According to ωB97X-D3(BJ), gaseous HfO(OH)⁻ (singlet, anion of: hydroxooxohafnium) has a zero-point energy of 0.399 eV.
According to ωB97X-D3(BJ), gaseous CrO2F2⁺ (doublet, cation of: difluorodioxochromium) has a zero-point energy of 0.284 eV, a lowest harmonic wavenumber of 240 cm-1 and a highest harmonic wavenumber of 986 cm-1.
According to ωB97X-D3(BJ), gaseous Al(MeCp)Me2 (name: dimethyl(methylcyclopentadienyl)aluminium) has a zero-point energy of 5.007 eV.
At the ωB97X-D3(BJ) level, gaseous thiophene⁺ (doublet, cation of: thiophene) shows a zero-point energy of 1.804 eV.
At the ωB97X-D3(BJ) level, gaseous NHBr⁻ (triplet, in loosely held pieces, anion of: bromohydridonitrogen) shows a zero-point energy of 0.257 eV.
At the ωB97X-D3(BJ) level, gaseous Al(nBu)Cl2 (name: butyldichloroaluminium) shows a zero-point energy of 3.443 eV.
At the ωB97X-D3(BJ) level, gaseous CuMe (name: methylcopper) shows a zero-point energy of 0.948 eV, a lowest harmonic wavenumber of 544 cm-1 and a highest harmonic wavenumber of 3147 cm-1.
According to ωB97X-D3(BJ), gaseous AlCl3(OH2)⁺ (doublet, cation of: aquatrichloroaluminium) has a zero-point energy of 0.820 eV, a lowest harmonic wavenumber of 75 cm-1 and a highest harmonic wavenumber of 3828 cm-1.
According to ωB97X-D3(BJ), gaseous Mo(CO)4(CNMe)⁻ (doublet, anion of: tetracarbonyl(methyl isocyanide)molybdenum) has a zero-point energy of 2.163 eV.
At the ωB97X-D3(BJ) level, gaseous TaH2⁻ (triplet, anion of: tantalum dihydride) (remark: a ground state's spin is unsure) shows a zero-point energy of 0.220 eV.
According to ωB97X-D3(BJ), gaseous SOF2⁺ (doublet, cation of: thionyl fluoride) has a zero-point energy of 0.273 eV.
According to ωB97X-D3(BJ), gaseous ReH4⁺ (triplet, cation of: rhenium tetrahydride) has a zero-point energy of 0.776 eV, a lowest harmonic wavenumber of 605 cm-1 and a highest harmonic wavenumber of 2244 cm-1.
According to ωB97X-D3(BJ), gaseous SiCl3(OCH2CF3)⁺ (doublet, cation of: trichloro(2,2,2-trifluoroethoxy)silane) has a zero-point energy of 1.426 eV.
According to ωB97X-D3(BJ), gaseous AlMe2(nBu)⁺ (doublet, cation of: butyldimethylaluminium) has a zero-point energy of 5.242 eV.
At the ωB97X-D3(BJ) level, gaseous SiH3(nPr) (name: propylsilane) shows a zero-point energy of 3.252 eV.
According to ωB97X-D3(BJ), gaseous MoI⁻ (septet, anion of: molybdenum monoiodide) has a zero-point energy of 0.010 eV and a harmonic wavenumber of 157 cm-1.